Relaxed structures from a DFT study of Co on C's site at the Lomer edge dislocation in C (Fd-3m)

They can include metastable forms and reference structures, such as a clean host or a free molecule. Learned potentials proposed many of the starting structures, and made any amorphous part.

The defect in the dipole's cell (C559Co, net moment 1 μB), relaxed in r2SCAN:
560
Lattice="12.608 -12.6352 -1.2587 12.6073 12.6352 1.2585 0 0 10.0687" pbc="T T T"
C 12.615 -11.269 0.001
C 13.985 -10.378 0
C 11.478 -10.329 0.003
C 12.909 -7.664 0
C 15.445 -7.687 -0.001
C 7.975 -7.57 0
C 10.435 -7.632 0
C 11.685 -6.758 0
C 14.188 -6.769 0
C 16.75 -6.781 0
C 6.722 -6.737 0
C 9.222 -6.742 0
C 5.482 -4.232 0
C 7.961 -4.232 0
C 10.394 -4.133 0
C 12.858 -4.07 0
C 15.402 -4.031 0.001
C 18.011 -3.98 0.007
C 20.648 -3.98 0.007
C 6.722 -3.434 0
C 4.312 -3.305 0
C 9.131 -3.305 -0.001
C 11.55 -3.19 0
C 14.049 -3.146 0
C 16.626 -3.08 0
C 22.033 -3.08 0
C 5.923 -0.848 -0.001
C 7.52 -0.848 -0.001
C 0.993 -0.469 0
C 3.5 -0.545 0
C 9.943 -0.545 0
C 12.45 -0.469 0
C 14.973 -0.416 0.002
C 23.686 -0.415 0.002
C 17.528 -0.281 0.003
C 21.13 -0.281 0.003
C 19.33 -3.083 0.083
C 12.473 -12.157 1.259
C 14.068 -9.483 1.258
C 11.564 -9.439 1.259
C 12.869 -8.56 1.259
C 15.413 -8.6 1.258
C 10.4 -8.502 1.258
C 6.722 -5.902 1.258
C 9.221 -5.895 1.258
C 11.683 -5.876 1.258
C 14.186 -5.862 1.258
C 16.747 -5.856 1.261
C 19.329 -5.85 1.26
C 5.47 -5.068 1.258
C 7.974 -5.068 1.258
C 10.432 -5.003 1.258
C 12.903 -4.967 1.258
C 15.439 -4.945 1.259
C 18.023 -4.914 1.265
C 6.722 -2.626 1.258
C 4.378 -2.439 1.258
C 9.065 -2.439 1.258
C 11.461 -2.297 1.258
C 13.966 -2.251 1.259
C 16.563 -2.181 1.259
C 22.096 -2.181 1.259
C 19.33 -2.082 1.26
C 5.637 -1.675 1.258
C 7.806 -1.675 1.258
C 3.318 -1.433 1.258
C 10.125 -1.433 1.258
C 12.595 -1.358 1.259
C 15.121 -1.304 1.259
C 23.537 -1.304 1.259
C 17.734 -1.177 1.255
C 20.925 -1.177 1.255
C 5.17 1.19 1.258
C 8.273 1.19 1.258
C 2.538 1.312 1.258
C 10.905 1.312 1.258
C 13.436 1.366 1.259
C 15.903 1.446 1.262
C 22.755 1.446 1.262
C 18.241 1.672 1.256
C 20.417 1.672 1.256
C 6.721 2.076 1.258
C 3.978 2.186 1.258
C 9.465 2.186 1.258
C 12.066 2.257 1.259
C 14.573 2.306 1.261
C 16.979 2.439 1.258
C 21.679 2.439 1.258
C 19.329 2.621 1.256
C 5.426 4.906 1.258
C 8.017 4.906 1.258
C 10.606 4.948 1.258
C 13.142 4.971 1.258
C 15.616 5.003 1.258
C 18.076 5.065 1.258
C 6.721 5.848 1.258
C 9.301 5.854 1.259
C 11.862 5.866 1.258
C 14.366 5.877 1.258
C 16.829 5.893 1.258
C 15.656 8.502 1.258
C 10.649 8.604 1.259
C 13.193 8.565 1.259
C 14.5 9.445 1.258
C 12.002 9.489 1.259
C 12.612 -11.27 2.516
C 13.984 -10.378 2.516
C 11.475 -10.332 2.516
C 12.909 -7.665 2.517
C 15.445 -7.688 2.517
C 7.975 -7.571 2.517
C 10.435 -7.632 2.517
C 11.685 -6.758 2.517
C 14.188 -6.77 2.517
C 16.749 -6.783 2.518
C 6.722 -6.737 2.517
C 9.222 -6.742 2.517
C 5.482 -4.232 2.517
C 7.962 -4.232 2.517
C 10.396 -4.133 2.517
C 12.861 -4.07 2.517
C 15.405 -4.032 2.517
C 18.011 -3.971 2.518
C 20.648 -3.971 2.518
C 6.722 -3.434 2.517
C 4.311 -3.305 2.517
C 9.132 -3.305 2.517
C 11.553 -3.19 2.517
C 14.056 -3.147 2.517
C 16.639 -3.087 2.517
C 22.02 -3.087 2.517
C 19.329 -2.997 2.528
C 5.923 -0.848 2.517
C 7.52 -0.848 2.517
C 0.988 -0.47 2.517
C 3.498 -0.545 2.517
C 9.945 -0.545 2.517
C 12.455 -0.471 2.517
C 14.987 -0.42 2.518
C 23.672 -0.42 2.518
C 17.592 -0.309 2.517
C 21.066 -0.309 2.516
C 5.002 0.313 2.517
C 8.441 0.313 2.517
C 2.397 0.427 2.517
C 11.046 0.427 2.517
C 13.578 0.478 2.517
C 16.088 0.554 2.518
C 22.571 0.554 2.518
C 18.526 0.844 2.515
C 20.133 0.844 2.515
C 6.721 3.001 2.517
C 4.043 3.091 2.517
C 9.4 3.091 2.517
C 11.983 3.152 2.517
C 14.487 3.196 2.518
C 16.915 3.304 2.517
C 21.743 3.304 2.517
C 19.329 3.43 2.516
C 5.409 3.973 2.517
C 8.034 3.973 2.517
C 10.638 4.035 2.517
C 13.182 4.075 2.517
C 15.651 4.133 2.517
C 18.088 4.229 2.516
C 20.57 4.229 2.516
C 16.83 6.74 2.517
C 9.304 6.779 2.52
C 11.865 6.773 2.517
C 14.367 6.76 2.517
C 15.618 7.632 2.517
C 8.028 7.721 2.523
C 10.612 7.69 2.518
C 13.148 7.668 2.517
C 14.59 10.338 2.517
C 12.085 10.384 2.518
C 13.456 11.277 2.517
C 12.473 -12.157 3.774
C 14.068 -9.483 3.775
C 11.564 -9.439 3.774
C 12.869 -8.561 3.774
C 15.412 -8.601 3.775
C 10.4 -8.502 3.775
C 6.722 -5.902 3.775
C 9.221 -5.895 3.775
C 11.684 -5.876 3.775
C 14.187 -5.862 3.775
C 16.749 -5.853 3.775
C 19.329 -5.846 3.775
C 5.469 -5.068 3.775
C 7.974 -5.068 3.775
C 10.433 -5.003 3.775
C 12.904 -4.967 3.775
C 15.44 -4.945 3.775
C 18.03 -4.904 3.775
C 6.722 -2.626 3.775
C 4.378 -2.439 3.775
C 9.066 -2.439 3.775
C 11.462 -2.297 3.775
C 13.971 -2.252 3.775
C 16.573 -2.183 3.775
C 22.086 -2.183 3.775
C 19.33 -2.072 3.775
C 5.637 -1.676 3.775
C 7.807 -1.675 3.775
C 3.317 -1.433 3.775
C 10.126 -1.433 3.775
C 12.597 -1.358 3.775
C 15.129 -1.305 3.775
C 23.529 -1.305 3.775
C 17.761 -1.186 3.775
C 20.897 -1.186 3.775
C 5.17 1.19 3.775
C 8.273 1.19 3.775
C 2.537 1.312 3.775
C 10.906 1.312 3.775
C 13.439 1.365 3.775
C 15.912 1.439 3.775
C 22.746 1.439 3.775
C 18.242 1.672 3.775
C 20.417 1.671 3.775
C 6.721 2.076 3.775
C 3.977 2.186 3.775
C 9.466 2.186 3.775
C 12.067 2.257 3.775
C 14.576 2.303 3.775
C 16.981 2.438 3.775
C 21.677 2.437 3.775
C 19.329 2.621 3.775
C 5.426 4.906 3.776
C 8.017 4.906 3.776
C 10.606 4.947 3.776
C 13.142 4.971 3.775
C 15.616 5.003 3.775
C 18.076 5.064 3.775
C 6.721 5.848 3.776
C 9.302 5.852 3.777
C 11.863 5.865 3.775
C 14.366 5.877 3.775
C 16.829 5.893 3.775
C 15.655 8.502 3.775
C 10.646 8.603 3.776
C 13.19 8.565 3.775
C 14.498 9.445 3.775
C 11.995 9.488 3.776
C 12.615 -11.269 5.032
C 13.985 -10.378 5.033
C 11.478 -10.329 5.03
C 12.909 -7.665 5.033
C 15.444 -7.688 5.033
C 7.975 -7.57 5.034
C 10.435 -7.632 5.033
C 11.685 -6.758 5.033
C 14.188 -6.77 5.033
C 16.749 -6.783 5.032
C 6.722 -6.737 5.034
C 9.222 -6.742 5.034
C 5.482 -4.232 5.034
C 7.962 -4.232 5.034
C 10.396 -4.133 5.034
C 12.861 -4.07 5.033
C 15.405 -4.032 5.033
C 18.011 -3.971 5.032
C 20.648 -3.971 5.032
C 6.722 -3.434 5.034
C 4.311 -3.305 5.034
C 9.132 -3.305 5.034
C 11.553 -3.19 5.033
C 14.056 -3.147 5.033
C 16.639 -3.086 5.033
C 22.02 -3.087 5.033
C 19.33 -2.997 5.022
C 5.923 -0.848 5.034
C 7.52 -0.848 5.034
C 0.988 -0.47 5.033
C 3.499 -0.545 5.034
C 9.945 -0.545 5.034
C 12.455 -0.471 5.033
C 14.987 -0.42 5.032
C 23.672 -0.42 5.032
C 17.592 -0.308 5.034
C 21.067 -0.309 5.033
C 5.002 0.313 5.034
C 8.441 0.313 5.034
C 2.397 0.427 5.034
C 11.046 0.427 5.033
C 13.578 0.478 5.033
C 16.088 0.554 5.032
C 22.571 0.554 5.032
C 18.526 0.844 5.035
C 20.132 0.844 5.035
C 6.721 3 5.034
C 4.043 3.09 5.034
C 9.4 3.09 5.034
C 11.984 3.152 5.033
C 14.487 3.196 5.032
C 16.915 3.304 5.033
C 21.743 3.304 5.033
C 19.329 3.43 5.034
C 5.409 3.972 5.034
C 8.034 3.972 5.034
C 10.639 4.034 5.034
C 13.182 4.074 5.033
C 15.651 4.133 5.033
C 18.088 4.229 5.034
C 20.57 4.229 5.034
C 16.829 6.74 5.034
C 9.302 6.782 5.034
C 11.864 6.773 5.034
C 14.367 6.76 5.034
C 15.618 7.632 5.034
C 8.021 7.731 5.034
C 10.611 7.69 5.034
C 13.147 7.668 5.034
C 14.588 10.338 5.034
C 12.08 10.383 5.034
C 13.453 11.277 5.034
C 12.478 -12.156 6.291
C 14.068 -9.483 6.292
C 11.564 -9.439 6.292
C 12.869 -8.561 6.292
C 15.413 -8.6 6.292
C 10.401 -8.501 6.292
C 6.722 -5.902 6.292
C 9.221 -5.895 6.292
C 11.683 -5.876 6.292
C 14.186 -5.862 6.292
C 16.747 -5.856 6.289
C 19.33 -5.85 6.29
C 5.469 -5.068 6.292
C 7.974 -5.068 6.292
C 10.432 -5.003 6.292
C 12.903 -4.967 6.292
C 15.439 -4.945 6.291
C 18.023 -4.914 6.285
C 6.722 -2.626 6.292
C 4.378 -2.439 6.292
C 9.065 -2.439 6.292
C 11.461 -2.297 6.292
C 13.966 -2.251 6.291
C 16.563 -2.181 6.291
C 22.096 -2.181 6.291
C 19.33 -2.081 6.29
C 5.637 -1.675 6.292
C 7.806 -1.675 6.292
C 3.318 -1.433 6.292
C 10.125 -1.433 6.292
C 12.595 -1.358 6.292
C 15.121 -1.304 6.291
C 23.537 -1.304 6.291
C 17.733 -1.177 6.295
C 20.925 -1.178 6.295
C 5.17 1.19 6.292
C 8.273 1.19 6.292
C 2.538 1.312 6.292
C 10.905 1.312 6.292
C 13.436 1.366 6.291
C 15.903 1.446 6.288
C 22.755 1.446 6.288
C 18.241 1.672 6.294
C 20.417 1.671 6.294
C 6.721 2.076 6.292
C 3.977 2.186 6.292
C 9.466 2.186 6.292
C 12.067 2.257 6.292
C 14.573 2.306 6.289
C 16.979 2.439 6.292
C 21.679 2.439 6.292
C 19.329 2.62 6.294
C 5.426 4.906 6.292
C 8.017 4.906 6.292
C 10.606 4.947 6.291
C 13.142 4.97 6.292
C 15.616 5.003 6.292
C 18.076 5.065 6.292
C 6.721 5.848 6.291
C 9.302 5.852 6.291
C 11.863 5.865 6.292
C 14.366 5.877 6.292
C 16.829 5.893 6.292
C 15.655 8.502 6.292
C 10.646 8.603 6.292
C 13.19 8.565 6.292
C 14.498 9.445 6.292
C 11.995 9.488 6.292
C 12.858 -4.07 7.55
C 15.402 -4.031 7.549
C 18.011 -3.98 7.543
C 20.649 -3.98 7.543
C 19.33 -3.082 7.467
C 14.972 -0.416 7.548
C 23.686 -0.416 7.548
C 17.528 -0.28 7.547
C 21.13 -0.281 7.547
C 13.573 0.479 7.549
C 16.07 0.567 7.54
C 22.588 0.567 7.54
C 9.304 6.779 7.548
C 8.028 7.721 7.544
C 10.612 7.69 7.55
C 12.085 10.384 7.55
C 12.615 -11.269 7.551
C 13.985 -10.378 7.551
C 11.478 -10.33 7.551
C 12.909 -7.665 7.551
C 15.445 -7.687 7.551
C 7.975 -7.57 7.551
C 10.436 -7.632 7.551
C 11.685 -6.758 7.551
C 14.188 -6.769 7.551
C 16.75 -6.781 7.55
C 6.722 -6.737 7.551
C 9.222 -6.742 7.551
C 5.482 -4.232 7.551
C 7.961 -4.232 7.551
C 10.394 -4.133 7.55
C 6.722 -3.434 7.551
C 4.312 -3.305 7.551
C 9.131 -3.305 7.551
C 11.55 -3.19 7.55
C 14.049 -3.146 7.55
C 16.626 -3.08 7.55
C 22.033 -3.08 7.55
C 5.923 -0.848 7.551
C 7.52 -0.848 7.551
C 0.993 -0.469 7.55
C 3.5 -0.545 7.551
C 9.943 -0.545 7.551
C 12.45 -0.47 7.55
C 5.003 0.313 7.551
C 8.441 0.313 7.551
C 2.399 0.427 7.551
C 11.044 0.427 7.551
C 18.513 0.843 7.555
C 20.145 0.843 7.555
C 6.721 3 7.551
C 4.043 3.091 7.551
C 9.4 3.091 7.551
C 11.983 3.152 7.551
C 14.487 3.196 7.55
C 16.914 3.305 7.55
C 21.744 3.305 7.55
C 19.329 3.431 7.551
C 5.409 3.973 7.551
C 8.034 3.973 7.551
C 10.638 4.035 7.551
C 13.182 4.074 7.551
C 15.65 4.134 7.551
C 18.088 4.229 7.551
C 20.57 4.229 7.551
C 16.83 6.74 7.551
C 11.865 6.773 7.55
C 14.367 6.759 7.55
C 15.618 7.632 7.551
C 13.148 7.668 7.55
C 14.59 10.338 7.55
C 13.456 11.277 7.55
C 12.478 -12.156 8.811
C 14.068 -9.483 8.81
C 11.564 -9.439 8.81
C 12.869 -8.561 8.81
C 15.413 -8.599 8.809
C 10.401 -8.501 8.81
C 6.722 -5.902 8.809
C 9.221 -5.895 8.809
C 11.684 -5.875 8.809
C 14.187 -5.861 8.809
C 16.75 -5.851 8.809
C 19.33 -5.848 8.809
C 5.47 -5.068 8.809
C 7.974 -5.068 8.809
C 10.432 -5.003 8.809
C 12.903 -4.966 8.809
C 15.44 -4.943 8.809
C 18.032 -4.907 8.809
C 6.722 -2.626 8.809
C 4.38 -2.439 8.81
C 9.064 -2.439 8.809
C 11.455 -2.297 8.809
C 13.946 -2.249 8.809
C 16.503 -2.166 8.809
C 22.156 -2.166 8.809
Co 19.329 -1.857 8.81
C 5.638 -1.676 8.809
C 7.806 -1.676 8.809
C 3.321 -1.433 8.81
C 10.122 -1.433 8.809
C 12.586 -1.358 8.809
C 15.091 -1.306 8.809
C 23.568 -1.306 8.809
C 17.567 -1.116 8.809
C 21.091 -1.117 8.809
C 5.171 1.19 8.809
C 8.273 1.19 8.809
C 2.539 1.312 8.809
C 10.905 1.312 8.809
C 13.436 1.366 8.809
C 15.904 1.446 8.809
C 22.754 1.446 8.809
C 18.24 1.674 8.809
C 20.418 1.674 8.809
C 6.721 2.076 8.809
C 3.978 2.186 8.809
C 9.465 2.186 8.809
C 12.066 2.257 8.809
C 14.573 2.305 8.809
C 16.978 2.44 8.809
C 21.68 2.44 8.809
C 19.329 2.622 8.809
C 5.426 4.906 8.809
C 8.017 4.906 8.809
C 10.606 4.948 8.81
C 13.142 4.971 8.809
C 15.615 5.003 8.809
C 18.076 5.065 8.809
C 6.721 5.848 8.809
C 9.301 5.854 8.809
C 11.862 5.866 8.809
C 14.366 5.877 8.809
C 16.829 5.893 8.809
C 15.656 8.502 8.809
C 10.649 8.604 8.808
C 13.193 8.565 8.809
C 14.5 9.445 8.809
C 12.002 9.489 8.809
C 5.003 0.313 10.068
C 8.441 0.313 10.068
C 2.399 0.427 10.069
C 11.044 0.427 10.068
C 13.573 0.479 10.069
C 16.07 0.567 10.079
C 22.588 0.567 10.079
C 18.513 0.843 10.064
C 20.145 0.843 10.064
C 6.721 3.001 10.068
C 4.043 3.091 10.068
C 9.4 3.091 10.068
C 11.983 3.152 10.068
C 14.487 3.196 10.069
C 16.914 3.305 10.068
C 21.744 3.305 10.068
C 19.329 3.431 10.068
C 5.409 3.973 10.068
C 8.034 3.973 10.068
C 10.638 4.036 10.068
C 13.182 4.075 10.068
C 15.65 4.134 10.068
C 18.088 4.229 10.068
C 20.57 4.229 10.068
C 16.83 6.74 10.068
C 9.301 6.784 10.068
C 11.864 6.774 10.068
C 14.367 6.76 10.068
C 15.619 7.632 10.068
C 8.019 7.728 10.068
C 10.611 7.692 10.068
C 13.148 7.669 10.068
C 14.596 10.339 10.068
C 12.105 10.386 10.068
C 13.464 11.277 10.068
